DFT results

We ran PBEsol on chromium-site titanium (Ti_Cr) in NbCrN (space group #129) (1 of 8 replaced) (remark: doubtful: it includes the strain energy of another functional's geometry) and found that its substitution energy E_sub is -0.6 eV.
When a freestanding sheet of SnSeS is calculated with LDA, the in-plane ⟨Y2D⟩ is 67.49 N/m.
When SnGeSi10 (space group #8) is calculated with PBE0, the theoretical largest gap near EF is 1.915 eV and the theoretical gap between the highest occupied and lowest unoccupied levels is 1.915 eV.
When Cs4Ba3Na5 (space group #38) is calculated with MS2 (remark: doubtful: it includes the strain energy of another functional's geometry), the ΔHf is 0.1 eV/atom.